First-principles data

1. Zr4NbGa3 (110) surface [#140]: DFT-r2SCAN E_surf 1.89 J/m^2
2. TiV2O4 (110) surface [#227]: r2SCAN+rVV10 (remark: may be polar) E_surf 2.06 J/m^2
3. Ag8Cd3ZrGe4Te12Se4 (010) surface [#8]: r2SCAN+rVV10 E_surf 0.34 J/m^2
4. aluminium monosulfide (0001) surface [#194]: DFT-r2SCAN E_surf 0.03 J/m^2
5. Al2SiTe (100) surface [#33]: DFT-r2SCAN E_surf 0.65 J/m^2
6. B2 RhGa [Pm-3m], (211) surface: r2SCAN+rVV10 E_surf 1.83 J/m^2
7. Ga7Ti(BF4)8 (-211) surface [#1]: DFT-r2SCAN (remark: perhaps lowered by a distortion) E_surf 0.12 J/m^2
8. Co6AlSi (101) surface [#123]: DFT-r2SCAN E_surf 2.54 J/m^2
9. Tb2NiAl4Si2 [I4/mmm], (001) surface, no spin: DFT-r2SCAN E_surf 1.24 J/m^2
10. TiSnS3 [Pnma], (103) surface: r2SCAN+rVV10 E_surf 0.34 J/m^2
11. Ti3B2 (310) surface [#127]: DFT-PBEsol E_surf 2.87 J/m^2
12. Nb4Au [R-3m], (01-18) surface: DFT-r2SCAN E_surf 2.02 J/m^2
13. FeCo2Sn3 (010) surface [#51]: DFT-r2SCAN E_surf 0.90 J/m^2
14. BiMg7Ta16O48 [Fmmm], (111) surface: DFT-r2SCAN E_surf 1.15 J/m^2
15. ZrGe11N16 (101) surface [#6]: DFT-r2SCAN (remark: may be polar) E_surf 1.65 J/m^2
16. ErAuGe [P63mc], (0001) surface: DFT-r2SCAN E_surf 1.42 J/m^2
17. rhombohedral sodium niobium oxide (01-15) surface [#161]: r2SCAN+rVV10 E_surf 1.24 J/m^2
18. cubic trilithium bismuthide (331) surface: r2SCAN+rVV10 E_surf 0.61 J/m^2
19. ScAsS [P4/nmm], (110) surface: r2SCAN+rVV10 E_surf 0.83 J/m^2
20. PtSeS [P3m1], (0001) surface: r2SCAN+D4 E_surf 0.20 J/m^2
21. Ag8Ta3Nb4AsO24 (101) surface [#139]: DFT-r2SCAN (remark: perhaps lowered by a distortion) E_surf 0.97 J/m^2
22. C14 HfAl2 [P63/mmc], (11-20) surface: DFT-r2SCAN E_surf 1.72 J/m^2
23. BiSc3Te2 (010) surface [#63]: DFT-PBEsol E_surf 0.77 J/m^2
24. Zr2N [P42/mnm], (301) surface: DFT-r2SCAN E_surf 2.21 J/m^2